Computed values

- NdHgAsO in P4/nmm: r²SCAN (remark: 4f moments left out) net magnetization 0.00 μB per atom
- VBO₄ in P2₁/c: r²SCAN net magnetization 0.00 μB per atom
- Re₈TlTe₈Se₈Cl₃₁ in P1: HSE06+D3 net magnetization 0.00 μB per atom
- CsBS₄ in P4/ncc: r2SCAN+rVV10 net magnetization 0.00 μB per atom
- Ni₃Co₂P₃ in I4/mmm: r²SCAN net magnetization 0.00 μB per atom
- Mg₃YCa₃LiSeS₇ in R3m: GGA-PBEsol net magnetization 0.00 μB per atom
- chalcopyrite CuTlS₂: HSE net magnetization 0.00 μB per atom
- BiY₂LuO₇ in Cmcm: r²SCAN net magnetization 0.00 μB per atom
- VNb₄Si₃ in I4/mcm: r²SCAN (remark: the magnetic order is undecided) net magnetization 0.00 μB per atom
- Ta₆LaSr₈O₂₄ in P1: HSE (remark: the magnetic order is undecided) net magnetization 0.03 μB per atom
- α-alumina: r2SCAN+U net magnetization 0.00 μB per atom
- Al8Cr3Te16 in P-3m1: r2SCAN+rVV10 (remark: the magnetic order is undecided) net magnetization 0.37 μB per atom